Simulation summary

With r2SCAN+rVV10, we obtain for C6H4CuN6O4 (C2/m) a hole mass (along b) of 4.8 m_e.
Calculations on AgHg2PaBr6 (P-3m1) with r2SCAN+rVV10 yield a computed band gap of 1.0 eV.
Calculations on BaCrSe2F (P21/m) with DFT-r2SCAN yield an electron density of states mass of 1.8 m_e, an effective density of conduction states at 300 K of 6.2e+19 per cm³, a distance to the next conduction band of its spin of 0.13 eV, a distance to the conduction bottom of the other spin of 0.58 eV, a hole mass of 0.78 m_e and a hole density of states mass of 0.74 m_e.
Calculations on YZn5 (P6/mmm) with DFT-r2SCAN yield a mean Bader charge (Y) of 1.66 e and a mean Bader charge (Zn) of -0.33 e.
Calculations on V5Mn4Co (P4/mmm) with DFT-r2SCAN yield a volume of 13 Å³ per atom.
Calculations on La6Zn23 (Fm-3m) with DFT-r2SCAN yield a volume of 19 Å³ per atom.
With r2SCAN+rVV10, we obtain for Rb2LiGaSb2 (Ibam) a hole mass (along a) of 0.35 m_e, a hole mass (along c) of 0.68 m_e and a hole mass (along b) of 10 m_e.
With DFT-r2SCAN, we obtain for Zr6CrSb2 (P-62m) a sizes of spin moments (with spin-orbit coupling, Cr) of 2.63 μB.
Calculations on Y3Mg3PdCuAu (P-6) with DFT-r2SCAN yield a reflectance (450 nm) of 51 %, a reflectance (550 nm) of 64 %, a reflectance (633 nm) of 65 % and a reflectance (650 nm) of 65 %.
Calculations on TlS (R-3m) with r2SCAN+rVV10 yield a colour CIELAB (L*) of 65, a colour CIELAB (a*) of 0.00, a colour CIELAB (b*) of -10 and a colour CIELAB (C*) of 10.
Calculations on Sr3LaNi2O8 (Amm2) with DFT-HSE06 yield a computed band gap of 0.0 eV.
With r2SCAN+rVV10, we obtain for C18H17N3OS (P-1) a distance to the next valence band of 0.11 eV.